Relaxed structures from a DFT study of Ga on P's site at the B core of the 30° Shockley partial in BP (F-43m)

They can include metastable forms and reference structures, such as a clean host or a free molecule. Learned potentials proposed many of the starting structures, and made any amorphous part.

The defect in the dipole's cell (B288GaP287, charge -2, net moment 2 μB), relaxed in r2SCAN:
576
Lattice="17.1489 -15.7539 0.7958 16.2748 15.7539 -0.6512 0 0 12.8304" pbc="T T T"
P 10.003 7.537 -0.251
B 11.875 8.19 -0.161
B 22.996 8.192 -0.192
P 13.77 4.907 -0.104
P 19.338 4.909 -0.08
B 15.624 5.561 -0.082
B 21.175 5.571 -0.12
P 15.607 7.526 -0.097
P 21.157 7.526 -0.132
B 17.461 8.178 -0.091
P 17.466 10.142 -0.071
P 11.887 10.167 -0.147
B 13.762 10.813 -0.083
B 19.317 10.793 -0.087
P 17.547 2.288 -0.011
B 13.817 2.942 -0.048
B 19.381 2.947 -0.034
P 13.801 12.785 -0.025
P 19.344 12.757 -0.037
B 15.679 13.433 0.006
P 10.319 -0.363 0.137
P 15.796 -0.333 0.086
B 12.121 0.311 0.077
B 17.624 0.323 0.069
B 10.362 -2.339 0.239
B 21.473 -2.285 0.215
P 23.406 -5.571 0.357
B 8.579 -5.018 0.381
B 25.26 -4.893 0.44
P 8.572 -3.102 0.372
P 25.279 -2.909 0.398
P 6.721 -5.625 0.471
B 27.148 -2.37 0.647
B 4.91 -2.344 0.574
P 4.97 -0.35 0.711
B 3.179 0.328 0.782
P 32.948 -0.333 0.924
Ga 27.344 -0.318 1.005
B 31.133 0.341 0.958
P 3.363 2.306 0.955
B 5.265 2.946 1.032
P 5.304 4.917 1.101
B 27.611 3.019 1.23
P 27.622 4.959 1.261
B 7.186 5.548 1.253
B 9.066 8.21 1.32
P 9.141 2.236 1.426
P 25.784 2.374 1.443
P 10.961 4.899 1.421
B 23.938 5.608 1.381
P 23.926 7.548 1.384
B 11 2.927 1.488
B 22.148 2.963 1.514
P 16.561 4.906 1.532
P 22.11 4.923 1.472
B 12.824 5.561 1.48
B 18.407 5.56 1.523
P 12.811 7.533 1.46
P 18.387 7.521 1.509
B 14.675 8.184 1.501
B 20.232 8.174 1.483
P 20.232 10.13 1.498
P 14.684 10.154 1.521
B 16.547 10.803 1.541
B 20.409 0.329 1.649
P 14.765 2.285 1.581
P 20.322 2.294 1.571
B 16.607 2.943 1.58
P 16.586 12.769 1.596
B 18.444 13.426 1.592
B 16.819 -12.771 1.746
P 7.658 -0.542 1.688
P 13.032 -0.341 1.708
P 18.578 -0.33 1.676
P 24.089 -0.284 1.7
B 9.371 0.29 1.715
B 14.86 0.321 1.679
P 14.961 -13.428 1.752
P 16.866 -10.806 1.805
B 18.727 -10.155 1.823
P 18.744 -8.188 1.848
B 15.036 -7.528 1.843
P 15.02 -5.569 1.833
B 16.865 -4.914 1.823
P 11.286 -2.977 1.845
P 16.823 -2.951 1.777
B 13.112 -2.306 1.787
B 18.666 -2.295 1.774
B 13.188 -10.138 1.854
P 13.191 -8.185 1.872
B 20.605 -7.538 1.888
P 20.599 -5.567 1.872
B 11.32 -4.937 1.885
B 22.458 -4.908 1.928
P 22.432 -2.934 1.865
B 24.285 -2.245 1.919
P 24.35 -8.215 2.027
B 9.501 -7.564 1.969
P 9.492 -5.624 1.974
B 7.646 -2.436 1.977
P 26.226 -5.552 2.089
B 5.799 -4.978 2.099
P 5.809 -3.033 2.132
B 25.724 0.555 2.138
B 28.11 -4.914 2.244
P 28.118 -2.929 2.272
B 6.017 0.294 2.308
B 30.025 -2.297 2.374
P 2.262 -0.341 2.369
B 0.445 0.331 2.411
P 30.192 -0.312 2.54
P 6.213 2.256 2.631
B 28.456 0.439 2.727
P 28.514 2.367 2.803
B 8.13 2.867 2.937
P 8.132 4.868 2.901
B 26.701 5.619 2.888
B 24.844 3.123 2.998
P 24.841 5.02 2.983
B 10.005 5.548 2.99
P 10.004 7.537 2.957
B 11.875 8.19 3.049
B 23.002 8.183 3.015
P 11.963 2.273 3.139
P 23.062 2.328 3.124
P 13.769 4.906 3.104
P 19.342 4.907 3.126
B 15.623 5.561 3.125
B 21.18 5.569 3.086
P 15.607 7.526 3.109
P 21.16 7.524 3.075
B 17.461 8.178 3.116
P 17.469 10.143 3.134
P 11.886 10.17 3.062
B 13.76 10.815 3.124
B 19.322 10.795 3.119
B 23.079 0.344 3.239
P 17.552 2.288 3.195
B 13.814 2.94 3.16
B 19.387 2.946 3.172
P 13.793 12.787 3.18
P 19.356 12.76 3.167
B 15.673 13.433 3.215
P 17.724 -13.438 3.336
P 15.808 -0.333 3.291
P 21.297 -0.321 3.293
B 12.08 0.31 3.298
B 17.64 0.324 3.273
B 19.598 -12.778 3.362
B 14.076 -12.743 3.389
P 14.105 -10.791 3.44
P 19.649 -10.812 3.427
B 15.952 -10.142 3.421
P 15.962 -8.182 3.443
B 17.814 -7.53 3.447
P 17.801 -5.568 3.436
B 14.09 -4.918 3.437
P 14.049 -2.957 3.393
P 19.612 -2.951 3.404
B 10.351 -2.328 3.45
B 15.884 -2.297 3.369
B 21.456 -2.284 3.425
P 10.248 -0.365 3.36
B 21.524 -10.168 3.488
P 21.544 -8.192 3.508
B 12.267 -7.534 3.488
P 12.252 -5.58 3.479
B 19.652 -4.915 3.456
P 10.427 -8.199 3.551
B 23.415 -7.539 3.598
P 23.42 -5.55 3.566
B 8.562 -4.971 3.592
B 25.293 -4.867 3.65
P 8.542 -3.019 3.587
P 25.303 -2.865 3.602
P 6.72 -5.623 3.679
B 4.933 -2.344 3.78
B 27.229 -2.243 3.895
P 5.053 -0.363 3.898
B 3.23 0.321 3.968
B 25.772 0.554 3.951
P 32.936 -0.335 4.146
P 27.465 -0.269 4.204
B 31.116 0.336 4.188
P 3.374 2.301 4.156
B 5.271 2.942 4.23
P 5.308 4.916 4.304
B 27.611 3.054 4.426
P 25.787 2.413 4.51
P 27.621 4.981 4.469
B 7.189 5.549 4.458
B 9.068 8.213 4.528
P 9.122 2.228 4.637
P 10.958 4.893 4.63
B 23.933 5.616 4.617
P 23.923 7.554 4.611
B 10.99 2.919 4.697
B 22.139 2.967 4.731
P 16.562 4.906 4.738
P 22.105 4.927 4.688
B 12.823 5.556 4.687
B 18.407 5.56 4.729
P 12.812 7.528 4.666
P 18.387 7.52 4.716
B 14.676 8.182 4.707
B 20.231 8.173 4.689
P 20.23 10.128 4.707
P 14.687 10.151 4.725
B 16.551 10.801 4.747
P 24.163 -0.266 4.793
P 14.767 2.285 4.785
P 20.315 2.295 4.787
B 16.609 2.943 4.785
P 16.59 12.767 4.799
B 18.45 13.425 4.794
P 13.042 -0.341 4.902
P 18.563 -0.33 4.903
B 14.867 0.322 4.878
B 20.383 0.33 4.882
P 14.96 -13.432 4.966
B 16.819 -12.771 4.958
P 16.865 -10.806 5.015
B 18.727 -10.153 5.032
P 15.02 -5.568 5.042
B 16.864 -4.913 5.031
P 11.289 -2.977 5.046
P 16.821 -2.951 4.987
B 13.115 -2.306 4.99
B 18.662 -2.295 4.986
B 9.283 0.281 4.952
B 13.189 -10.131 5.062
P 13.192 -8.18 5.081
P 18.745 -8.186 5.056
B 15.036 -7.527 5.052
B 20.608 -7.534 5.096
P 20.603 -5.562 5.079
B 11.321 -4.937 5.088
B 22.466 -4.898 5.135
P 22.44 -2.921 5.069
B 24.304 -2.225 5.114
P 24.353 -8.213 5.234
B 9.5 -7.563 5.171
P 9.492 -5.624 5.168
B 7.628 -2.43 5.243
P 26.229 -5.546 5.3
B 5.795 -4.982 5.308
P 5.801 -3.039 5.35
B 28.108 -4.911 5.452
P 28.139 -2.93 5.514
B 5.926 0.31 5.546
B 30.036 -2.304 5.598
P 7.631 -0.536 5.566
P 2.287 -0.342 5.558
B 0.472 0.33 5.603
P 30.154 -0.32 5.784
P 6.193 2.266 5.847
B 28.308 0.36 5.881
P 28.467 2.34 5.995
B 8.124 2.872 6.147
P 8.129 4.869 6.11
B 26.703 5.616 6.099
B 24.899 2.978 6.198
P 24.87 4.945 6.189
B 10.004 5.547 6.197
P 10.005 7.536 6.163
B 22.995 8.195 6.225
P 11.97 2.273 6.344
P 23.082 2.316 6.327
P 13.771 4.904 6.31
P 19.337 4.909 6.336
B 15.625 5.56 6.332
B 21.174 5.572 6.296
P 15.607 7.525 6.317
P 21.157 7.527 6.284
B 11.877 8.188 6.252
B 17.462 8.177 6.323
P 17.467 10.141 6.342
P 11.891 10.166 6.267
B 13.767 10.807 6.33
B 19.319 10.792 6.327
B 23.216 0.358 6.419
P 17.546 2.288 6.404
B 13.818 2.94 6.367
B 19.38 2.948 6.381
P 13.812 12.775 6.39
P 19.345 12.756 6.377
B 15.687 13.43 6.419
P 17.735 -13.44 6.54
P 15.794 -0.333 6.503
P 21.371 -0.318 6.48
B 12.121 0.311 6.493
B 17.621 0.323 6.486
B 14.052 -12.767 6.596
B 19.606 -12.78 6.565
P 14.094 -10.803 6.647
P 19.653 -10.813 6.632
B 15.946 -10.15 6.629
P 17.802 -5.567 6.643
B 14.086 -4.918 6.645
P 14.044 -2.957 6.602
P 19.617 -2.946 6.61
B 15.879 -2.297 6.578
B 21.468 -2.282 6.63
P 10.319 -0.363 6.552
B 21.527 -10.17 6.694
P 15.959 -8.186 6.651
P 21.545 -8.193 6.714
B 12.264 -7.534 6.698
B 17.813 -7.532 6.655
P 12.248 -5.58 6.688
B 19.656 -4.912 6.663
B 10.362 -2.339 6.654
P 10.421 -8.195 6.762
B 23.416 -7.54 6.805
P 23.418 -5.55 6.774
B 8.578 -5.017 6.797
P 8.572 -3.101 6.787
P 25.292 -2.86 6.819
P 6.72 -5.623 6.887
B 25.289 -4.865 6.86
B 4.912 -2.344 6.988
B 27.211 -2.253 7.13
P 4.974 -0.35 7.123
B 3.185 0.328 7.193
P 32.964 -0.336 7.332
B 31.153 0.333 7.372
P 3.366 2.306 7.369
B 5.267 2.946 7.446
P 27.369 -0.283 7.498
P 5.306 4.918 7.515
B 27.603 3.026 7.651
P 27.62 4.966 7.679
B 7.188 5.549 7.667
B 9.069 8.209 7.733
P 9.14 2.236 7.841
P 25.771 2.397 7.839
P 10.962 4.897 7.835
B 23.935 5.614 7.801
P 23.924 7.553 7.803
B 11 2.925 7.902
B 22.144 2.967 7.932
P 16.561 4.906 7.947
P 22.107 4.926 7.889
B 12.825 5.557 7.892
B 18.406 5.561 7.939
P 12.814 7.526 7.872
P 18.387 7.521 7.925
B 14.677 8.18 7.915
B 20.232 8.175 7.899
P 14.688 10.149 7.936
P 20.232 10.13 7.914
P 14.765 2.285 7.997
P 20.32 2.296 7.988
B 16.607 2.943 7.996
B 16.55 10.8 7.955
P 16.59 12.766 8.012
B 18.448 13.425 8.006
P 7.657 -0.542 8.107
P 13.031 -0.341 8.125
P 18.576 -0.33 8.094
P 24.078 -0.275 8.095
B 9.37 0.29 8.13
B 14.86 0.322 8.096
B 20.406 0.331 8.068
P 14.969 -13.435 8.166
B 16.824 -12.773 8.159
P 16.867 -10.808 8.22
B 18.728 -10.155 8.238
P 15.02 -5.57 8.248
B 16.864 -4.914 8.238
P 16.822 -2.951 8.192
B 13.112 -2.305 8.203
B 18.665 -2.295 8.191
B 13.187 -10.139 8.271
P 13.19 -8.184 8.288
P 18.745 -8.188 8.262
B 15.035 -7.529 8.259
B 20.607 -7.536 8.303
P 20.601 -5.565 8.286
B 11.32 -4.935 8.301
B 22.461 -4.903 8.344
P 11.286 -2.976 8.261
P 22.431 -2.929 8.28
B 24.285 -2.235 8.338
P 24.352 -8.214 8.441
B 9.499 -7.56 8.387
P 9.491 -5.621 8.391
B 7.646 -2.435 8.393
B 25.768 0.534 8.405
P 26.232 -5.552 8.506
B 5.798 -4.978 8.515
P 5.809 -3.032 8.548
B 28.117 -4.925 8.656
P 28.154 -2.95 8.721
B 6.016 0.294 8.724
B 30.056 -2.315 8.797
P 2.272 -0.341 8.779
B 0.462 0.329 8.819
P 30.25 -0.334 8.96
B 28.469 0.331 9.025
P 6.212 2.256 9.047
P 28.516 2.326 9.194
P 8.131 4.866 9.316
B 26.702 5.619 9.304
B 8.129 2.866 9.352
B 24.847 3.112 9.409
P 24.844 5.014 9.398
B 10.005 5.545 9.404
P 10.004 7.533 9.371
B 23.002 8.183 9.434
P 23.063 2.331 9.54
P 13.768 4.905 9.519
P 19.342 4.908 9.543
B 15.623 5.561 9.541
B 21.18 5.57 9.504
P 15.607 7.526 9.526
P 21.16 7.525 9.492
B 11.878 8.18 9.457
B 17.461 8.178 9.532
P 11.892 10.152 9.473
B 13.764 10.805 9.54
B 19.322 10.795 9.535
P 11.962 2.273 9.555
P 17.552 2.288 9.612
B 13.813 2.94 9.576
B 19.387 2.946 9.589
P 17.469 10.143 9.551
P 13.803 12.774 9.606
P 19.355 12.761 9.584
B 15.681 13.429 9.631
P 15.809 -0.332 9.708
P 21.312 -0.318 9.706
B 12.079 0.31 9.714
B 17.641 0.324 9.69
B 23.102 0.35 9.651
P 17.729 -13.44 9.75
B 14.076 -12.764 9.8
B 19.601 -12.778 9.776
P 19.65 -10.813 9.842
B 15.95 -10.148 9.835
P 14.049 -2.957 9.809
P 19.613 -2.95 9.819
B 15.884 -2.297 9.785
B 21.459 -2.284 9.841
P 10.246 -0.365 9.776
P 14.102 -10.803 9.854
B 21.524 -10.169 9.902
P 15.961 -8.186 9.858
P 21.544 -8.193 9.923
B 12.266 -7.534 9.904
B 17.813 -7.532 9.862
P 12.252 -5.58 9.894
P 17.8 -5.568 9.85
B 14.09 -4.918 9.852
B 19.653 -4.915 9.871
B 10.35 -2.327 9.866
P 10.427 -8.199 9.967
B 23.415 -7.541 10.012
P 23.42 -5.553 9.98
B 8.562 -4.97 10.01
P 8.541 -3.018 10.004
P 25.309 -2.874 10.02
P 6.72 -5.622 10.096
B 25.294 -4.873 10.063
B 4.932 -2.344 10.196
B 27.242 -2.264 10.319
P 5.052 -0.363 10.316
B 25.821 0.523 10.292
B 3.229 0.321 10.385
P 27.516 -0.292 10.586
P 32.959 -0.337 10.552
B 31.155 0.328 10.596
P 3.372 2.301 10.572
B 5.27 2.941 10.645
P 5.306 4.914 10.719
B 27.624 3.028 10.83
P 25.805 2.381 10.906
P 27.627 4.965 10.876
B 7.188 5.546 10.873
B 9.066 8.207 10.941
P 10.957 4.893 11.045
B 23.938 5.606 11.034
P 23.926 7.548 11.027
P 9.12 2.228 11.053
B 10.989 2.919 11.112
B 22.145 2.965 11.15
P 22.108 4.924 11.105
B 12.822 5.557 11.103
B 18.407 5.56 11.145
P 12.811 7.528 11.082
P 18.386 7.521 11.132
B 14.675 8.181 11.125
B 20.231 8.173 11.106
P 14.687 10.15 11.145
P 20.229 10.128 11.123
P 24.201 -0.278 11.195
P 14.766 2.286 11.201
P 20.32 2.294 11.204
B 16.609 2.943 11.201
P 16.561 4.906 11.154
B 16.55 10.801 11.164
P 16.59 12.768 11.218
B 18.449 13.425 11.212
P 13.042 -0.341 11.318
P 18.572 -0.331 11.318
B 14.866 0.322 11.293
B 20.398 0.329 11.298
P 14.967 -13.438 11.381
B 16.821 -12.772 11.371
P 16.866 -10.807 11.429
B 18.726 -10.154 11.446
B 16.864 -4.914 11.446
P 16.822 -2.951 11.402
B 13.114 -2.306 11.405
B 18.664 -2.295 11.401
B 9.281 0.281 11.369
B 13.19 -10.136 11.474
P 13.192 -8.184 11.495
P 18.744 -8.187 11.47
B 15.036 -7.528 11.467
B 20.607 -7.536 11.511
P 15.02 -5.569 11.457
P 20.602 -5.564 11.493
B 11.321 -4.937 11.504
B 22.464 -4.904 11.549
P 11.289 -2.977 11.461
P 22.443 -2.926 11.482
B 24.307 -2.242 11.531
P 24.35 -8.218 11.649
B 9.501 -7.565 11.587
P 9.493 -5.626 11.583
P 26.225 -5.557 11.714
B 5.795 -4.981 11.725
B 7.627 -2.429 11.66
P 5.8 -3.038 11.767
B 28.114 -4.934 11.85
P 28.13 -2.97 11.931
B 30.029 -2.307 12.01
P 7.628 -0.535 11.989
P 2.283 -0.341 11.978
B 0.467 0.329 12.022
B 5.922 0.31 11.964
P 30.182 -0.316 12.168
B 28.409 0.38 12.19
P 6.192 2.266 12.263
P 28.487 2.321 12.4
P 8.127 4.869 12.526
B 26.709 5.604 12.509
B 8.123 2.872 12.563
B 24.916 2.947 12.615
P 24.88 4.925 12.603
B 10.003 5.547 12.613
P 23.093 2.307 12.742
B 23.247 0.352 12.836
P 11.969 2.274 12.759
P 21.391 -0.322 12.896
P 17.731 -13.44 12.956
B 14.056 -12.759 13.006
B 19.603 -12.781 12.981
P 19.65 -10.816 13.048
B 15.948 -10.146 13.043
P 14.045 -2.958 13.017
P 19.62 -2.946 13.025
B 15.88 -2.297 12.993
P 14.098 -10.802 13.061
B 21.522 -10.175 13.109
P 15.961 -8.185 13.066
P 21.54 -8.201 13.13
B 12.264 -7.537 13.111
B 17.814 -7.531 13.07
P 12.248 -5.581 13.102
P 17.803 -5.567 13.058
B 14.086 -4.918 13.06
B 19.657 -4.913 13.078
P 10.424 -8.203 13.174
B 23.406 -7.552 13.219
